Calculated properties

| Compound | Space group | Case | Functional | Remark | Result |
|---|---|---|---|---|---|
| reaction Hf(CH3)2Cp2* → Hf(cyclo[CCHCHCHCH])(CH3)2(Cp)* + H* on Hf/N-terminated HfN(100) | - | - | optB88-vdW//rev-vdW-DF2 | this method puts whole depositions too far uphill; an adsorbed state has a lower form, perhaps behind a barrier | ΔE of reaction with adsorbates at infinite separation -1.91 eV |
| amorphous In-Ga oxide (In:Ga = 1:5) | - | Ga atom (bonded to 4 O; 3.39 Å from the defect) at an O vacancy holding one H (charge +1; as H on metal; the missing O was bonded to 1 In and 2 Ga; nearest metals Ga at 2.0 Å, In at 2.1 Å, Ga at 3.0 Å, Ga at 3.1 Å and Ga at 3.6 Å) | DFT-r2SCAN | not checked against measurements; a learned potential made the glass; without the cell's charged background, about 0.2 eV higher per unit of positive charge; with the core hole its sign may differ | initial-state ΔBE(Ga 1s) vs. the Ga mean in the defect-free film 0.88 eV; initial-state chemical shift of the Ga 1s XPS binding energy from the same atom's defect-free value 0.02 eV |
| Br/Mo(211) with 8.3 Br atoms nm⁻² adsorbed on the originally clean surface | - | removal of one surface atom as MoBr5(g), A = 0.97 nm² per surface cell | RPBE//r2SCAN+rVV10 | not checked against measurements; an upper bound; r2SCAN+rVV10's magnetism here may be an artefact | removal energy at the easiest site found, with any ligands taken from the surface 6.89 eV |
| amorphous Si3N4 with 4.3 NH2 and 4.3 NH per nm² | - | band of the C-H stretch of CH3 bonded to N (the 3rd highest in wavenumber of 3 such; one mode per cell) at the reacting site after the step N-H* + Hf(NMe2)4 → N-Hf(NMe2)3* + HNMe2, 1.2 nm² cell | rev-vdW-DF2 | not checked against measurements; one small patch, and a learned potential made the glass; the product may have lower forms | IR intensity per cell with the field normal to the surface 0.0 km/mol |
| hexagonal 2H-MoS2 (P63/mmc) with S sites 2.08% occupied by Ge (7.7×10²⁰ dopants/cm³) | - | layered bulk, neutral dopants in a periodic supercell, undoped r2SCAN+rVV10 lattice parameters, without SOC | LAK on r2SCAN+rVV10 geometries | not checked against measurements; the valence band edge is ill-defined | calculated centre of gravity of the impurity band in the band gap above the top of the valence band 0.12 eV; calculated bottom of the impurity band in the band gap, measured from the valence band maximum 0.04 eV; calculated in-gap impurity band maximum above the valence band edge 0.31 eV; occupied fraction of the impurity-derived gap states 0.0 %; proportion of the impurity-induced gap states residing on germanium 24 %; fraction of the in-gap impurity band localized on the nearest neighbors of Ge 23 % |
| polar-oriented GaN with SiO2 overlayers | - | added F atom (bonded to 1 Ga at 1.78 Å; 0.9 Å into the amorphous SiO2 from the interface at the Ga face (0001) of GaN) at a Ga dangling bond (backed by three N) with added F (charge 0; at the interface at the Ga face (0001) of GaN) in a stack | DFT-HSE06 | one small model of the interface | ground-state F partial charge from intrinsic atomic orbitals -0.54 e |
| a-GaZnO (Ga:Zn = 1:2) | - | Zn atom (bonded to 4 O; 4.00 Å from the defect) at an O vacancy holding two H (charge 0; as two H on metals; the missing O was bonded to 2 Ga and 1 Zn; nearest metals Zn at 1.7 Å, Ga at 2.3 Å, Ga at 2.3 Å, Zn at 3.4 Å and Ga at 3.4 Å) | LAK on r2SCAN geometries | such values missed their lab check; a learned potential made the glass | C_Q(⁶⁷Zn) 31.5 MHz |
| first intermediate for Si-Ge bond breaking with aqueous OH⁻ as the etching species (SiGe represented by the Si(GeH3)(OH)2-GeH3 cluster) | - | 1 further explicit water, etchant at 1 mol/L, associative path; at this point: adduct | B3LYP-D4/C-PCM | - | distance between the central Si and the leaving Ge 2.414 angstrom |
| a shorted capacitor of polar (Pca21) ZrO2 (111) between Ru(0001) electrodes | - | 6 cation planes thick, hcp Ru strained to fit the film, abrupt single-domain model, polarization counted from cubic fluorite, with 1/2 O added and 1/2 H added for each outermost cation at its top interface, polarized toward the top interface, at the interface that the polarization points toward | r2SCAN+rVV10 | not checked against measurements; the film reconstructed here | signed distance from the film's outermost cation plane to its outermost oxygen atom (outward positive) 1.72 angstrom |
| a-InZnO (In:Zn = 1:1) | - | O atom (bonded to 1 In and 3 Zn; 2.55 Å from the defect) at interstitial H (charge -1; as a hydroxyl; nearest metals In at 2.2 Å, Zn at 2.3 Å, Zn at 2.3 Å, Zn at 2.5 Å and Zn at 2.8 Å) | LAK on r2SCAN geometries | such values missed their lab check; a learned potential made the glass; it may ionize in a larger cell; metals trap two of the electrons, and in HSE06 such forms are almost never as stable as charge +1 | oxygen-17 quadrupolar coupling C_Q 2.11 MHz |
| α-cristobalite SiO2(101) with 4.9 single silanols per nm² | - | band of the O-H stretch of weakly hydrogen-bonded OH bonded to Si (the 3rd highest in wavenumber of 3 such; one mode per cell) at the reacting site after the step O-H* + HfI4 → O-HfI3* + HI, 1.6 nm² cell | DFT-PBEsol | not checked against measurements; the product may have lower forms | IR intensity per cell with the field normal to the surface 130 km/mol |
| isolated Mn_ad on Ag(111) (biaxial tension, ε = 1.5%) | - | - | transition-state theory on PBEsol with r2SCAN+rVV10's prefactor | not checked against measurements; only a scale, as the barrier is under 3 kT | single-path hopping rate in the most favorable direction at 25 °C 1.8e+11 s⁻¹; single-path hopping rate in the most favorable direction at 100 °C 2.8e+11 s⁻¹; single-path hopping rate in the most favorable direction at 250 °C 4.7e+11 s⁻¹; single-path hopping rate in the most favorable direction at 400 °C 6.2e+11 s⁻¹ |
| orthorhombic nickel monosilicide | Pnma | defect complex of Ge_Si with off-centre C_Ni, structure type: MnP, supercell: 96 sites, pair distance: 4.18 Å, site-to-site distance: 3.48 Å, shared host neighbors: none, C coordination: 4 Si + 1 Ni | RPBE on rescaled r2SCAN geometries | not checked against measurements; may include binding to the vacancy beside C | pair binding energy (positive when binding is favorable) -0.010 eV |
| WN | Pm-3m | K on W's site, rich limits set by the pure elements or spontaneous vacancies, ignoring other compounds | RPBE on r2SCAN geometries | not checked against measurements | K impurity formation energy in the W-rich limit, referenced to bulk K 7.53 eV; K impurity formation energy in the N-rich limit, referenced to bulk K 7.06 eV |
| excess K atom in non-crystalline Ta4N | - | relaxed from the largest voids, site-averaged | PBEsol on r2SCAN geometries | the same calculation in r2SCAN missed its lab check; a learned potential made the glass; some hops end in hardly any well; single hops understate the barrier to diffusion | lowest barrier for a single hop 1.96 eV; transition-state solution energy for the easiest hop, relative to bulk potassium 6.66 eV |
| C | Fd-3m | B on C's site next to O on C's site, charge -2, spin 1/2, about C1 symmetry, nucleus: C with 3 C at 1.47 to 1.49 Å, with the most spin | r2SCAN on HSE06 geometries | - | Voronoi atomic spin population ρ 0.573 electrons |
| amorphous InGaZnO_x (In/Ga/Zn molar ratio 2/1/1) | - | In atom (with a share of the trapped electrons; neighbours O at 2.15 and 2.55 Å; H at 2.34 Å; nearest metal Zn at 2.95 Å; 2.34 Å from the defect) at an O vacancy with one H 3.7 Å away (charge -1; as H on metal; the missing O was bonded to 1 In, 1 Ga and 1 Zn; the metals nearest to the vacant site are In at 2.2 Å, In at 2.6 Å, Ga at 3.3 Å, Zn at 3.6 Å and Ga at 3.8 Å) | HSE06 ΔSCF on r2SCAN geometries | not checked against measurements; a learned potential made the glass; it may ionize in a larger cell; metals trap two of the electrons, and in HSE06 such forms are almost never as stable as charge +1; includes a lasting rearrangement of the glass; without the cell's charged background, about 0.2 eV higher per unit of positive charge | In 3d core-level shift (CLS) from the mean In binding energy in the pristine film -0.60 eV |
| TiTaN2 | I41/amd | Mn migration by the vacancy mechanism, an ordered alloy, on N's site, paired with a vacancy of N | PBEsol on r2SCAN geometries | the same calculation in r2SCAN missed its lab check; a lower path may be missing; diffusion in real samples may be far faster | activation energy of diffusion with equilibrium vacancies, referenced to N2 4.19 eV |
| bare Nb(110) | - | ordered monolayer of the carboxylic acid C9H18O2 (R-COOH → RCOO* + ½ H2, R = octyl), 5.21 molecules per nm², 2 per cell | rev-vdW-DF2 | this kind of calculation missed its lab check; such tilts were far too large; a carboxylate has bent over, and binds through its carbon too | average cant angle of the tails, measured from the surface normal 7 ° |
| fourth intermediate in the aqueous cleavage of the Si-N bond of Si(NH2)2F-NHSiH3 (a cluster model of silicon nitride) by HF2⁻ | - | 6 further explicit waters, etchant at 1 mol/L, associative path; at this point: adduct | ωB97M-V/SMD//B3LYP-D4 | - | Si-N WBO (bond to leaving group) 0.41; partial charge on the central Si from IAO population analysis 1.83 e; charge of the departing N atom in the intrinsic atomic orbital basis -0.94 e; Wiberg bond order of the new Si–O bond 0.58 |
| amorphous Ga2O3 | - | O atom (bonded to 3 Ga; 3.97 Å from the defect) at interstitial H (charge -1; as H on metal; nearest metals Ga at 1.6 Å, Ga at 2.0 Å, Ga at 2.7 Å, Ga at 2.9 Å and Ga at 2.9 Å) | DFT-r2SCAN | not checked against measurements; a learned potential made the glass; usually not the lowest form at this charge; without the cell's charged background, about 0.2 eV higher per unit of positive charge; with the core hole its sign may differ | initial-state ΔBE(O 1s) vs. the O mean in the defect-free film 0.02 eV; initial-state chemical shift of the O 1s XPS binding energy from the same atom's defect-free value -0.35 eV |
| TS4 for the aqueous cleavage of the Si-N bond in the Si(NH2)2(OH)-NHSiH3 cluster model of silicon nitride by HF2⁻ | - | 2 further explicit waters, etchant at 1 mol/L, associative path; at this point: Si-N breaks and H transfer | B3LYP-D4/C-PCM | - | distance between the central Si and the leaving N 3.384 angstrom; abs(ν_imag) 52 1/cm |
| tetragonal (P42/nmc) ZrO2 with uncompensated vacancies on 3.12% of the O sites | - | clamped to the polar phase's (111) plane at -2% biaxial strain, in its own lowest orientation, Zr32O62 cell | DFT (LDA) | the same calculation in r2SCAN+rVV10 missed its lab check | energy relative to the polar o-phase (Pca2_1) film -14.8 meV per formula unit |
| disilicon dinitride oxide | - | N primary knock-on atom (PKA), sinoite, lattice axes ordered c < b < a, site with 3 bonds to Si, 200-atom cell, 0 K, primary knock-on directed roughly 3° off [100], 59° from the nearest bond direction, line passing 1.1 Å from the O atom 2.5 Å ahead | r2SCAN molecular dynamics | this method missed its lab check in oxides | E_d (any lasting lattice damage) 18.0 eV; E_d (Frenkel defect, not necessarily of the primary knock-on atom) 18.0 eV |